Relaxed structures from a DFT study of Ge on Sb's site at the Sb core of the 90° Shockley partial in GaSb (F-43m)

They can include metastable forms and reference structures, such as a clean host or a free molecule. Learned potentials proposed many of the starting structures, and made any amorphous part.

The defect in the dipole's cell (Ga288GeSb287, charge +1), relaxed in r2SCAN:
576
Lattice="21.2393 -21.3152 0.0118 23.7565 21.3152 -0.032 0 0 17.3492" pbc="T T T"
Sb 22.113 -18.205 0.012
Ga 24.592 -17.307 0.012
Sb 16.964 -14.643 0.01
Sb 24.481 -14.649 0.008
Ga 19.471 -13.752 0.012
Ga 26.95 -13.714 0.003
Sb 11.881 -11.096 0.02
Sb 19.438 -11.088 0.008
Sb 26.919 -11.071 0
Ga 21.946 -10.206 0.005
Sb 29.438 -7.553 -0.005
Sb 21.982 -7.544 0.006
Ga 24.489 -6.655 0.002
Ga 31.93 -6.675 0.016
Ga 9.308 -6.621 0.016
Ga 16.981 -6.646 0
Sb 39.196 -4.093 -0.013
Sb 9.216 -3.952 0.018
Sb 24.612 -3.993 0.002
Sb 32.02 -4.026 0.019
Ga 4.149 -3.103 0.018
Ga 19.655 -3.108 0.001
Ga 27.124 -3.097 -0.005
Sb 20.013 -0.458 0.001
Ga 1.221 0.45 0.031
Sb 38.34 3.045 0.002
Sb 22.862 3.105 -0.004
Sb 15.524 3.232 0
Ga 25.388 4.009 -0.005
Ga 40.828 4.009 -0.011
Ga 18.002 4.056 0
Sb 33.098 6.603 0.023
Sb 18.072 6.69 0.006
Sb 25.507 6.668 -0.003
Ga 28.031 7.545 0.001
Ga 35.625 7.522 -0.007
Ga 20.557 7.565 -0.003
Sb 13.124 10.183 -0.015
Sb 20.578 10.213 0.002
Sb 28.068 10.212 -0.002
Ga 15.61 11.05 0.026
Ga 23.066 11.109 -0.007
Ga 30.586 11.096 0.011
Sb 23.024 13.767 -0.01
Sb 30.559 13.769 -0.005
Ga 18.051 14.583 -0.013
Ga 25.519 14.656 -0.012
Sb 25.407 17.316 -0.018
Ga 20.394 18.181 -0.016
Sb 3.765 -0.445 0.096
Ga 8.595 0.434 0.08
Ga 33.092 3.909 0.064
Sb 15.58 13.685 0.069
Ga 34.495 -3.085 0.206
Ga 14.952 0.671 0.333
Ge 34.993 -0.701 0.707
Ga 12.661 0.661 1.337
Sb 37.494 -0.653 1.878
Sb 13.23 -3.859 2.006
Sb 11.877 3.152 2.026
Sb 30.625 -11.098 2.146
Ga 13.174 -6.55 2.096
Ga 15.857 -3.045 2.143
Sb 31.14 -0.503 2.112
Ga 26.286 0.457 2.089
Ga 42.499 0.463 2.138
Sb 26.645 3.105 2.15
Ga 7.031 4.057 2.122
Ga 14.292 4.143 2.133
Ga 9.416 7.589 2.101
Ga 24.119 18.194 2.148
Sb 18.377 -18.198 2.176
Ga 20.866 -17.296 2.181
Sb 20.742 -14.641 2.176
Sb 28.184 -14.619 2.153
Ga 15.648 -13.797 2.177
Ga 23.235 -13.756 2.173
Sb 15.648 -11.107 2.17
Sb 23.195 -11.099 2.17
Ga 33.126 -10.282 2.16
Ga 10.624 -10.164 2.192
Ga 18.169 -10.208 2.179
Ga 25.685 -10.202 2.171
Sb 33.113 -7.658 2.164
Sb 10.636 -7.464 2.18
Sb 18.21 -7.533 2.185
Sb 25.714 -7.55 2.169
Ga 20.737 -6.658 2.177
Ga 28.209 -6.672 2.159
Sb 5.456 -3.967 2.195
Sb 20.867 -3.992 2.184
Sb 28.31 -4.018 2.16
Ga 30.805 -3.153 2.172
Ga 37.983 -3.239 2.167
Ga 23.394 -3.094 2.168
Ga 7.966 -3.024 2.229
Sb 16.411 -0.427 2.243
Sb 23.733 -0.443 2.15
Ga 18.905 0.448 2.202
Ga 5.076 0.458 2.248
Sb 4.591 3.103 2.171
Sb 19.155 3.104 2.172
Ga 36.915 3.852 2.156
Ga 21.652 4 2.168
Ga 29.219 3.963 2.154
Sb 29.301 6.64 2.161
Sb 36.882 6.564 2.152
Sb 21.77 6.658 2.167
Sb 14.352 6.755 2.171
Ga 31.846 7.502 2.204
Ga 16.85 7.56 2.175
Ga 24.269 7.56 2.166
Sb 16.854 10.194 2.19
Sb 24.309 10.222 2.165
Sb 31.871 10.2 2.179
Ga 19.334 11.088 2.171
Ga 26.815 11.114 2.164
Sb 19.289 13.735 2.168
Sb 26.79 13.779 2.161
Ga 21.765 14.637 2.161
Ga 29.3 14.68 2.167
Sb 21.648 17.291 2.151
Sb 23.767 20.853 2.156
Ga 35.583 -6.793 2.271
Sb 34.294 2.968 2.271
Sb 35.544 -4.169 2.356
Sb 7.666 -0.359 2.413
Ga 33.657 0.343 2.466
Sb 12.67 -0.376 3.87
Ga 38.605 0.42 4.13
Ga 12.074 -2.975 4.226
Sb 41.201 -0.464 4.24
Ga 29.894 0.439 4.223
Ga 10.675 4.103 4.226
Sb 22.119 -18.203 4.349
Sb 16.96 -14.657 4.34
Sb 24.473 -14.653 4.343
Ga 19.469 -13.764 4.342
Ga 26.954 -13.766 4.337
Sb 19.441 -11.1 4.341
Sb 26.902 -11.119 4.335
Ga 29.386 -10.251 4.32
Ga 14.391 -10.161 4.328
Ga 21.948 -10.216 4.339
Sb 21.987 -7.554 4.338
Sb 29.382 -7.618 4.328
Sb 14.411 -7.465 4.303
Ga 31.882 -6.842 4.331
Ga 24.49 -6.656 4.334
Sb 31.886 -4.227 4.325
Sb 39.206 -4.065 4.35
Sb 24.614 -3.998 4.331
Ga 19.622 -3.085 4.348
Ga 27.121 -3.107 4.324
Sb 27.399 -0.453 4.296
Ga 1.241 0.458 4.327
Sb 15.443 3.103 4.279
Sb 22.876 3.105 4.333
Sb 30.445 3.057 4.349
Sb 38.306 3.076 4.304
Sb 8.202 3.225 4.324
Ga 17.93 3.985 4.334
Ga 25.405 4.004 4.321
Ga 40.824 3.995 4.302
Sb 18.04 6.64 4.343
Sb 10.653 6.734 4.256
Sb 25.522 6.67 4.327
Ga 20.531 7.532 4.334
Ga 35.628 7.502 4.329
Ga 13.129 7.599 4.338
Ga 28.047 7.558 4.324
Sb 13.117 10.222 4.341
Sb 20.564 10.186 4.334
Sb 28.093 10.234 4.327
Ga 23.052 11.092 4.334
Ga 30.616 11.142 4.337
Sb 23.013 13.751 4.33
Sb 30.623 13.833 4.329
Ga 18.05 14.603 4.343
Ga 25.506 14.641 4.326
Sb 25.385 17.3 4.319
Ga 20.4 18.203 4.312
Ga 24.597 -17.304 4.351
Sb 11.881 -11.11 4.353
Ga 16.956 -6.609 4.351
Ga 9.39 -6.502 4.357
Sb 17.048 -3.934 4.362
Sb 9.412 -3.789 4.359
Ga 4.118 -3.117 4.352
Sb 3.752 -0.457 4.352
Sb 19.993 -0.437 4.422
Ga 15.154 0.431 4.392
Ga 22.545 0.453 4.357
Ga 33.073 3.872 4.442
Sb 33.097 6.577 4.398
Ga 15.619 11.039 4.366
Sb 15.597 13.666 4.401
Ga 34.3 -3.283 4.535
Ga 8.782 0.657 4.681
Sb 33.811 -0.686 5.009
Ga 11.067 0.646 5.691
Sb 31.17 -0.668 6.25
Sb 37.668 -0.505 6.412
Ga 42.476 0.452 6.406
Sb 11.825 3.136 6.375
Ga 9.425 7.575 6.444
Sb 18.349 -18.206 6.509
Ga 20.847 -17.309 6.515
Sb 20.73 -14.651 6.516
Sb 28.182 -14.611 6.522
Ga 23.226 -13.768 6.514
Ga 15.696 -13.748 6.508
Sb 15.67 -11.075 6.494
Sb 23.184 -11.109 6.511
Sb 30.628 -11.103 6.487
Ga 10.625 -10.172 6.521
Ga 18.189 -10.198 6.507
Ga 25.675 -10.218 6.502
Ga 33.117 -10.25 6.522
Sb 25.696 -7.568 6.505
Sb 33.109 -7.624 6.528
Sb 10.635 -7.473 6.522
Sb 18.228 -7.533 6.502
Ga 20.751 -6.657 6.505
Ga 28.191 -6.708 6.5
Ga 13.169 -6.555 6.492
Sb 28.26 -4.064 6.502
Sb 5.429 -3.999 6.511
Sb 20.882 -3.997 6.501
Sb 13.218 -3.86 6.479
Ga 30.751 -3.267 6.474
Ga 37.959 -3.169 6.504
Ga 23.409 -3.1 6.502
Ga 7.928 -3.048 6.507
Sb 23.762 -0.451 6.513
Ga 26.275 0.473 6.489
Sb 4.589 3.118 6.51
Sb 19.131 3.093 6.507
Sb 26.628 3.119 6.5
Ga 14.309 4.005 6.464
Ga 21.644 3.986 6.496
Ga 29.182 3.998 6.489
Ga 37.035 3.974 6.513
Ga 7.041 4.068 6.52
Sb 21.764 6.649 6.502
Sb 36.946 6.647 6.497
Sb 14.332 6.655 6.486
Sb 29.288 6.664 6.503
Ga 16.82 7.527 6.511
Ga 24.268 7.545 6.496
Ga 31.828 7.533 6.534
Sb 16.843 10.17 6.532
Sb 24.306 10.208 6.499
Sb 31.864 10.219 6.512
Ga 19.328 11.06 6.502
Ga 26.813 11.095 6.497
Sb 19.296 13.707 6.496
Sb 26.779 13.76 6.493
Ga 21.763 14.643 6.495
Ga 29.286 14.652 6.492
Sb 21.651 17.303 6.484
Ga 24.125 18.205 6.487
Sb 23.788 20.869 6.461
Ga 35.597 -6.799 6.58
Sb 35.562 -4.171 6.65
Ga 15.812 -3.008 6.553
Sb 7.333 -0.431 6.614
Ga 4.852 0.455 6.556
Ga 18.679 0.451 6.58
Sb 34.517 3.045 6.627
Sb 16.076 -0.348 6.735
Ga 35.231 0.465 6.923
Sb 11.063 -0.411 8.205
Ga 30.16 0.442 8.54
Ga 38.897 0.43 8.538
Sb 14.444 -7.515 8.639
Ga 11.72 -3.006 8.553
Sb 27.565 -0.457 8.594
Sb 41.382 -0.468 8.621
Sb 30.481 3.088 8.634
Ga 10.69 4.085 8.559
Sb 10.645 6.713 8.611
Sb 22.111 -18.206 8.686
Ga 24.59 -17.308 8.687
Sb 24.48 -14.65 8.683
Sb 16.966 -14.64 8.683
Ga 19.474 -13.751 8.687
Ga 26.948 -13.717 8.677
Sb 11.881 -11.1 8.694
Sb 19.439 -11.086 8.683
Sb 26.915 -11.075 8.675
Ga 14.402 -10.195 8.667
Ga 21.947 -10.206 8.68
Ga 29.409 -10.208 8.656
Sb 29.427 -7.563 8.67
Sb 21.983 -7.543 8.681
Ga 24.491 -6.655 8.677
Ga 31.92 -6.699 8.691
Ga 9.308 -6.622 8.691
Ga 16.981 -6.646 8.674
Sb 39.202 -4.101 8.652
Sb 9.216 -3.953 8.693
Sb 17.106 -3.982 8.669
Sb 24.615 -3.992 8.677
Sb 31.967 -4.049 8.691
Ga 4.148 -3.103 8.693
Ga 19.657 -3.108 8.675
Ga 27.128 -3.097 8.669
Sb 20.014 -0.458 8.674
Ga 1.218 0.449 8.704
Ga 22.53 0.456 8.656
Sb 8.266 3.112 8.659
Sb 22.863 3.105 8.67
Sb 38.342 3.057 8.674
Sb 15.524 3.232 8.674
Ga 33.083 3.9 8.741
Ga 25.39 4.008 8.668
Ga 40.836 4.013 8.662
Ga 18.001 4.057 8.674
Sb 33.101 6.597 8.696
Sb 18.071 6.691 8.681
Sb 25.508 6.667 8.671
Ga 28.032 7.544 8.674
Ga 35.629 7.517 8.666
Ga 13.133 7.555 8.651
Ga 20.557 7.566 8.671
Sb 13.123 10.184 8.659
Sb 20.578 10.214 8.676
Sb 28.069 10.211 8.672
Ga 15.61 11.048 8.701
Ga 23.066 11.109 8.667
Ga 30.588 11.093 8.684
Sb 15.581 13.684 8.744
Sb 23.024 13.767 8.664
Sb 30.56 13.767 8.669
Ga 18.055 14.574 8.659
Ga 25.518 14.656 8.663
Sb 25.406 17.317 8.656
Ga 20.399 18.18 8.657
Sb 3.763 -0.445 8.771
Ga 8.594 0.434 8.755
Ga 34.469 -3.261 8.868
Ga 14.952 0.671 9.007
Sb 34.984 -0.68 9.369
Ga 12.66 0.661 10.011
Sb 37.625 -0.66 10.586
Sb 13.23 -3.859 10.68
Sb 11.877 3.152 10.701
Sb 28.184 -14.619 10.828
Ga 23.235 -13.756 10.848
Sb 15.648 -11.107 10.845
Sb 23.195 -11.098 10.845
Sb 30.625 -11.098 10.821
Ga 33.127 -10.283 10.836
Ga 25.685 -10.202 10.847
Sb 33.113 -7.657 10.842
Sb 25.714 -7.549 10.845
Ga 28.21 -6.672 10.837
Ga 13.174 -6.551 10.77
Sb 28.307 -4.016 10.839
Ga 37.999 -3.276 10.842
Ga 23.396 -3.094 10.842
Ga 15.858 -3.045 10.816
Sb 31.119 -0.502 10.801
Sb 23.734 -0.443 10.823
Ga 26.287 0.458 10.763
Ga 42.499 0.468 10.816
Sb 4.59 3.104 10.845
Sb 19.155 3.105 10.845
Sb 26.645 3.105 10.825
Ga 36.93 3.852 10.842
Ga 21.653 4 10.841
Ga 29.218 3.963 10.834
Ga 7.03 4.057 10.796
Ga 14.292 4.143 10.807
Sb 29.301 6.64 10.836
Sb 36.882 6.565 10.83
Sb 21.77 6.658 10.841
Sb 14.352 6.755 10.845
Ga 9.416 7.588 10.776
Ga 24.269 7.56 10.839
Sb 24.309 10.222 10.839
Ga 19.334 11.086 10.845
Ga 26.815 11.113 10.838
Sb 19.29 13.734 10.844
Sb 26.79 13.779 10.835
Ga 21.765 14.636 10.835
Ga 29.299 14.68 10.841
Sb 21.648 17.291 10.825
Ga 24.12 18.194 10.823
Sb 23.767 20.854 10.832
Sb 18.377 -18.195 10.853
Ga 20.868 -17.295 10.857
Sb 20.742 -14.641 10.852
Ga 15.651 -13.798 10.854
Ga 10.624 -10.166 10.867
Ga 18.17 -10.208 10.854
Sb 10.636 -7.466 10.854
Sb 18.211 -7.533 10.86
Ga 20.738 -6.658 10.851
Sb 5.455 -3.967 10.869
Sb 20.868 -3.992 10.858
Ga 30.804 -3.158 10.869
Ga 7.965 -3.024 10.903
Sb 16.411 -0.427 10.916
Ga 18.905 0.448 10.875
Ga 5.074 0.458 10.922
Ga 31.847 7.498 10.88
Ga 16.85 7.561 10.851
Sb 16.854 10.195 10.867
Sb 31.871 10.196 10.853
Ga 35.589 -6.808 10.954
Sb 34.29 3.002 10.969
Sb 35.553 -4.178 11.064
Sb 7.665 -0.36 11.087
Ga 33.568 0.429 11.32
Sb 12.67 -0.377 12.544
Ga 12.074 -2.975 12.9
Sb 41.21 -0.466 12.922
Ga 29.879 0.444 12.917
Ga 38.625 0.441 12.891
Ga 10.675 4.103 12.901
Sb 10.653 6.734 12.932
Sb 22.12 -18.202 13.025
Ga 24.598 -17.303 13.026
Sb 16.961 -14.654 13.018
Sb 24.473 -14.653 13.018
Ga 19.471 -13.763 13.018
Ga 26.954 -13.765 13.012
Sb 11.881 -11.11 13.028
Sb 19.441 -11.099 13.016
Sb 26.903 -11.118 13.01
Ga 14.391 -10.162 13.004
Ga 21.949 -10.215 13.014
Ga 29.388 -10.249 12.996
Sb 21.987 -7.554 13.013
Sb 29.383 -7.616 13.006
Sb 14.41 -7.466 12.977
Ga 31.885 -6.84 13.012
Ga 24.49 -6.656 13.011
Ga 16.956 -6.609 13.026
Ga 9.39 -6.502 13.031
Sb 31.889 -4.224 13.016
Sb 39.211 -4.072 13.039
Sb 24.613 -3.998 13.007
Sb 17.048 -3.934 13.036
Sb 9.412 -3.789 13.033
Ga 4.117 -3.117 13.026
Ga 19.622 -3.085 13.022
Ga 27.12 -3.108 13.005
Sb 3.751 -0.457 13.027
Sb 27.389 -0.453 12.975
Ga 1.239 0.458 13.005
Ga 22.544 0.454 13.031
Sb 15.443 3.103 12.953
Sb 22.876 3.106 13.006
Sb 30.443 3.06 13.031
Sb 38.308 3.089 12.999
Sb 8.202 3.226 12.998
Ga 17.93 3.984 13.008
Ga 25.404 4.004 12.996
Ga 40.829 3.999 12.983
Sb 18.041 6.64 13.017
Sb 25.522 6.67 13.002
Ga 20.531 7.532 13.008
Ga 35.627 7.502 13.011
Ga 13.13 7.599 13.013
Ga 28.046 7.558 13
Sb 13.117 10.223 13.017
Sb 20.564 10.187 13.009
Sb 28.093 10.234 13.002
Ga 15.619 11.039 13.044
Ga 23.052 11.092 13.008
Ga 30.615 11.142 13.01
Sb 23.013 13.751 13.005
Sb 30.623 13.833 13.002
Ga 18.053 14.597 13.021
Ga 25.506 14.641 13
Sb 25.385 17.3 12.994
Ga 20.403 18.198 12.989
Sb 19.992 -0.437 13.095
Ga 15.155 0.431 13.066
Sb 33.094 6.584 13.081
Sb 15.598 13.667 13.089
Ga 34.298 -3.269 13.242
Ga 33.071 3.883 13.156
Ga 8.782 0.657 13.355
Sb 33.83 -0.676 13.797
Ga 11.067 0.646 14.365
Sb 31.153 -0.674 14.936
Sb 11.825 3.135 15.049
Sb 37.623 -0.511 15.115
Ga 42.475 0.451 15.097
Ga 14.31 4.004 15.138
Ga 9.426 7.577 15.119
Sb 23.788 20.869 15.139
Sb 18.351 -18.207 15.188
Ga 20.848 -17.309 15.191
Sb 20.73 -14.651 15.191
Sb 28.182 -14.61 15.197
Ga 15.691 -13.751 15.185
Ga 23.226 -13.768 15.189
Sb 15.668 -11.076 15.169
Sb 23.185 -11.109 15.186
Sb 30.629 -11.101 15.163
Ga 10.624 -10.17 15.196
Ga 18.188 -10.199 15.182
Ga 25.675 -10.219 15.177
Ga 33.118 -10.248 15.197
Sb 25.696 -7.568 15.181
Sb 33.111 -7.622 15.207
Sb 10.635 -7.472 15.196
Sb 18.227 -7.534 15.177
Ga 20.75 -6.658 15.18
Ga 28.191 -6.708 15.178
Ga 13.169 -6.554 15.166
Sb 28.26 -4.066 15.181
Sb 5.43 -3.999 15.185
Sb 20.879 -3.998 15.176
Sb 13.218 -3.86 15.153
Ga 30.753 -3.275 15.174
Ga 37.954 -3.166 15.185
Ga 23.406 -3.1 15.177
Ga 7.929 -3.048 15.182
Ga 15.812 -3.008 15.227
Sb 23.755 -0.451 15.188
Ga 4.853 0.456 15.231
Ga 26.265 0.475 15.169
Sb 4.59 3.118 15.184
Sb 19.131 3.093 15.181
Sb 26.625 3.119 15.176
Ga 21.643 3.986 15.171
Ga 29.179 3.999 15.173
Ga 37.018 3.969 15.206
Ga 7.042 4.069 15.194
Sb 21.764 6.649 15.177
Sb 36.941 6.643 15.178
Sb 14.332 6.654 15.161
Sb 29.287 6.665 15.179
Ga 16.82 7.525 15.186
Ga 24.268 7.545 15.171
Ga 31.824 7.542 15.215
Sb 16.844 10.168 15.208
Sb 24.306 10.208 15.174
Sb 31.862 10.224 15.188
Ga 19.328 11.061 15.178
Ga 26.813 11.095 15.171
Sb 19.296 13.708 15.177
Sb 26.779 13.76 15.167
Ga 21.763 14.642 15.171
Ga 29.286 14.653 15.165
Sb 21.651 17.302 15.163
Ga 24.125 18.205 15.162
Ga 35.594 -6.779 15.264
Sb 7.334 -0.431 15.288
Ga 18.679 0.451 15.255
Sb 34.514 3.01 15.321
Sb 35.554 -4.152 15.362
Sb 16.076 -0.348 15.41
Ga 35.196 0.422 15.824
Sb 11.064 -0.411 16.879
Ga 11.721 -3.006 17.227
Ga 30.15 0.439 17.22
Ga 38.87 0.404 17.241
Ga 10.69 4.085 17.233
Ga 14.402 -10.194 17.342
Ga 29.413 -10.199 17.331
Sb 14.444 -7.513 17.314
Sb 17.105 -3.982 17.344
Sb 27.557 -0.456 17.269
Sb 41.365 -0.471 17.302
Ga 22.527 0.456 17.333
Sb 8.266 3.112 17.334
Sb 30.485 3.086 17.31
Sb 10.645 6.714 17.286
Ga 13.133 7.555 17.325
